Calculated properties

Crystal  System  Theory  Remark  Result
amorphous In-Ga oxide (In:Ga = 3:1)  defect-free, quenched sample 6  LAK ΔSCF on r2SCAN geometries  such values missed their lab check; a learned potential made the glass  shift in the average binding-energy separation (O 1s minus In 3d) with respect to crystalline In₂O₃ -0.03 eV; average O 1s − Ga 2p core-level binding energy difference minus that of crystalline β-Ga₂O₃ -0.46 eV
amorphous In-Ga-Zn oxide (In:Ga:Zn = 2:1:3)  defect-free, quenched sample 6  HSE06 ΔSCF on r2SCAN geometries  such values missed their lab check; a learned potential made the glass  shift in the average binding-energy separation (O 1s minus In 3d) with respect to crystalline In₂O₃ 0.05 eV; average O 1s − Ga 2p core-level binding energy difference minus that of crystalline β-Ga₂O₃ -0.52 eV; shift in the average binding-energy separation (O 1s minus Zn 2p) with respect to crystalline ZnO -0.41 eV